Calculated properties

* C3H12InN (No. 160): SCAN+rVV10 (remark: doubtful: it relaxed to a cell whose proportions differ from the given one's by over 8%) computed min. direct gap 5.456 eV